Computed values

PET-OMAD-S (machine-learned potential) gives Mo3RuIrPt in Amm2 (at 12 GPa) an average volume per atom of 14.0 Å3/atom.
MACE-MPA-0 (machine-learned potential) gives N1 Ti2 Tl1 in R3m, rhombohedral a polycrystalline shear modulus in the Voigt-Reuss-Hill approximation of 72.01 GPa, a modulus of elasticity (Hill average) of 185.0 GPa, a C11 of 271.2 GPa, a C12 of 97.33 GPa, a C13 of 69.49 GPa and a C33 of 273.4 GPa.